Computed values

formula, symmetry, system, method, length of the most stretched In–P bond at 0% tensile strain [Å], length of the most stretched In–P bond at 1% tensile strain [Å], length of the most stretched In–P bond at 2.5% tensile strain [Å], length of the most stretched In–P bond at 5% tensile strain [Å], length of the most stretched In–P bond at 7.5% tensile strain [Å], length of the most stretched In–P bond at 10% tensile strain [Å]
indium phosphide, F-43m, "ordered alloy with Cd on 1 of 8 In sites, neutral In7CdP8 supercell, space group F-43m, uniaxial tension along [111], all other stress components relaxed", DFT-r2SCAN, 2.567, 2.576, 2.592, 2.625, 2.666, 2.719